Simulation summary

monoclinic ZrO₂, Y–Ti complex (Y_{Zr}–Ti_{Zr}) by hybrid DFT (HSE06) => net spin moment at charge 0 1 Bohr magnetons, net spin moment at charge -1 0 Bohr magnetons, net spin moment at charge -2 1 Bohr magnetons
AgNiS₂O₈(001) [P1̄], terminated by a half layer of Ag, with O beneath, from the bulk band edges by hybrid DFT (HSE06) => E_vac − E_CBM 5.52 eV
HfSiO4 [I41/amd], F on O's site next to a vacancy of Hf by DFT (r2SCAN) (remark: the host may rearrange around F_O–v_Hf(+1)) => E_bind ((F_{O}-Va_{Hf})• from F_{O}• + Va_{Hf}×, positive if bound) 1.41 eV
francium lead fluoride FrPb₂F₅ [I4/mmm] by r²SCAN+rVV10 => single-layer electron affinity 1.36 eV, geometric thickness of one layer (without vdW radii) 4.62 Å, relaxation strain of the exfoliated layer -0.2 %, basal spacing of the crystal 6.81 Å, closest atomic contact between neighboring layers 2.91 Å
Mg-Ni-Rh compound Mg₂Ni₃Rh [R3̄m], (011̄2) surface, terminated by 2 Ni, with Mg beneath by DFT (r2SCAN) => work function 4.33 eV
barium strontium oxide Ba₄SrO₅ [I4/m], H interstitial by r²SCAN with HSE06 band edges => charge-state transition level (1+/1−) referenced to the VBM 2.71 eV, charge-state transition level (1+/1−) under the CBM 0.78 eV
Ba-Sr-Ga compound BaSrGa₃ [Cmcm], (010) surface, Ba-terminated, with Ga beneath by DFT (r2SCAN) => directionally averaged tensile surface stress 0.7 N/m
yttrium nickel boride YNi₁₂B₆ [R3̄m], dilute substitutional O impurity at the B site by DFT (r2SCAN) (remark: with a chemical potential of -0.95 eV for the replaced atom) => enthalpy of solution from the pure element -1.33 eV
Ba₂GeSe₄(101̄) [P2₁/m], Ba-terminated, with Se beneath, from the bulk band edges by r²SCAN+rVV10 => ionization energy 4.31 eV
1T-ZrS₂ by r²SCAN+rVV10 => ΔHf -1.80 eV/atom [expt.: formation enthalpy -135.3 kcal/mol (298 K)]
bismuth vanadium oxide BiV₃O₉ [C222₁], (010) surface, terminated by 2 O, with 2 V beneath by DFT (r2SCAN) => occupied surface-state energy referenced to the valence band top 0.45 eV, directionally averaged tensile surface stress 0.2 N/m
monoclinic HfO₂ [P2₁/c], La–Ba complex (La_{Hf}–Ba_{Hf}) by hybrid DFT (HSE06) (remark: the host may rearrange around Ba_Hf–La_Hf(-1)) => metastable charge-state transition level (1−/2−) referenced to the VBM 1.84 eV, metastable charge-state transition level (1−/2−) under the CBM 3.85 eV